Computed values

When an O atom (bonded to 3 Ga and 1 Zn at 1.86 to 2.13 Å) in non-crystalline Ga-Zn oxide of metal composition Ga:Zn = 2:1 (quenched sample no. 6, free of defects) is calculated with HSE06 on r2SCAN geometries (remark: such values missed their lab check; a learned potential made the glass), the ¹⁷O NMR quadrupolar coupling parameter C_Q is 4.04 MHz.
When an O atom (bonded to 3 In; to 3 In and 1 Ga without the defect; 2.69 Å from the defect) at interstitial H (charge -1; as a hydroxyl; nearest metals Ga at 2.3 Å, In at 2.4 Å, Ga at 2.6 Å, In at 2.6 Å and In at 3.4 Å) in non-crystalline In-Ga oxide of metal composition In:Ga = 3:1 is calculated with r2SCAN meta-GGA (remark: such values missed their lab check; a learned potential made the glass; it may ionize in a larger cell; metals trap two of the electrons, and in HSE06 such forms are almost never as stable as charge +1), the ¹⁷O NMR quadrupolar coupling parameter C_Q is 6.02 MHz and the EFG asymmetry parameter η is 0.21.
When an O atom (bonded to 3 Ga at 1.85 to 1.92 Å) in amorphous indium gallium zinc oxide with an atomic ratio of In:Ga:Zn = 2:3:1 (quenched sample no. 7, free of defects) is calculated with HSE06 on r2SCAN geometries (remark: such values missed their lab check; a learned potential made the glass), the ¹⁷O NMR quadrupolar coupling parameter C_Q is 6.43 MHz.
When an O atom (bonded to 3 In and 1 Zn; 3.69 Å from the defect) at an O vacancy (charge 0; the missing O was bonded to 3 In; nearest metals In at 1.5 Å, In at 1.9 Å, In at 2.7 Å, In at 2.8 Å and Zn at 2.9 Å) in non-crystalline In-Zn oxide of metal composition In:Zn = 5:1 is calculated with HSE06 on r2SCAN geometries (remark: such values missed their lab check; a learned potential made the glass; the sign means little, as η is near 1), the ¹⁷O NMR quadrupolar coupling parameter C_Q is -2.32 MHz.
When an O atom (bonded to 1 In and 2 Ga; 3.86 Å from the defect) at an O vacancy holding two H (charge +2; as one H on metal and a hydroxyl; the missing O was bonded to 1 In and 2 Ga; nearest metals Ga at 1.8 Å, Ga at 1.9 Å, In at 2.3 Å, Ga at 3.1 Å and Ga at 3.3 Å) in non-crystalline In-Ga oxide of metal composition In:Ga = 1:5 is calculated with LAK on r2SCAN geometries (remark: such values missed their lab check; a learned potential made the glass), the ¹⁷O NMR quadrupolar coupling parameter C_Q is 5.88 MHz.
When an O atom (bonded to 3 Ga and 1 Zn; to 2 Ga and 1 Zn without the defect; 2.62 Å from the defect) at interstitial H (charge -1; as H on metal; nearest metals Ga at 1.6 Å, Zn at 2.2 Å, Ga at 2.5 Å, Zn at 2.9 Å and Zn at 3.0 Å) in non-crystalline Ga-Zn oxide of metal composition Ga:Zn = 1:1 is calculated with LAK on r2SCAN geometries (remark: such values missed their lab check; a learned potential made the glass; usually not the lowest form at this charge), the ¹⁷O NMR quadrupolar coupling parameter C_Q is 2.56 MHz.
We ran HSE06 on r2SCAN geometries on an O atom (bonded to 3 In and 1 Ga; to 2 In and 1 Ga without the defect; 3.69 Å from the defect) at interstitial H (charge +1; as a hydroxyl; nearest metals In at 2.6 Å, In at 2.8 Å, In at 2.8 Å, Ga at 3.3 Å and In at 3.6 Å) in non-crystalline In-Ga oxide of metal composition In:Ga = 2:1 (remark: such values missed their lab check; a learned potential made the glass) and found that its ¹⁷O NMR quadrupolar coupling parameter C_Q is 3.01 MHz.
We ran r2SCAN meta-GGA on an O atom (bonded to 2 In and 2 Zn; 3.04 Å from the defect) at an O vacancy holding one H (charge +1; as H on metal; the missing O was bonded to 3 In; nearest metals In at 2.1 Å, In at 2.3 Å, In at 2.5 Å, Zn at 3.4 Å and In at 3.5 Å) in amorphous indium gallium zinc oxide with an atomic ratio of In:Ga:Zn = 5:1:6 (remark: such values missed their lab check; a learned potential made the glass; the sign means little, as η is near 1) and found that its ¹⁷O NMR quadrupolar coupling parameter C_Q is 2.67 MHz and its EFG asymmetry parameter η is 0.99.